First-principles data

Task: estimate the r2SCAN meta-GGA result for Cl substituting for C (site 2 of 4) in Zr2CN in Pm (12.5% Cl).
Answer: cell length a 5.590 angstrom, unit cell dimension b 3.263 angstrom, c 11.30 angstrom, average bond length at the dopant site (6 nearest neighbors) 2.527 angstrom and relative variation of the volume per atom 2.432 %

Task: estimate the DFT (PBE) result for SnSi$_{2}$Ge$_{3}$ in Imm2, no. 44.
Answer: cell length a 4.099 angstrom, unit cell dimension b 12.28 angstrom, c 5.804 angstrom, mass density 4.464 g/cm³, mean nearest-neighbour distance 2.463 angstrom and closest contact distance among atoms other than hydrogen 2.428 angstrom

Q: What does DFT (PBEsol) give for Al substituting for Fe in Fe2CoPd in P4/mmm (1 in 16)?
A: The cell length a is 2.699 angstrom, the c is 6.670 angstrom, the average bond length at the dopant site (13 nearest neighbors) is 2.641 angstrom and the relative variation of the volume per atom is 0.307 %.

Task: estimate the DFT (PBE) result for Sn$_\text{As}$ in Li$_{2}$NbAsO$_{6}$ in R3, no. 146 (substitution level 1/4).
Answer: cell length a 5.154 angstrom, c 14.38 angstrom, average bond length at the dopant site (6 nearest neighbors) 2.096 angstrom and relative variation of the volume per atom 3.238 %